Calculated properties

formula & space group & theory & calculated E$_g$ [eV] \\
\hline
monoclinic Ge$_4$Si$_3$C & Pm, monoclinic & HSE12 & 0.00 \\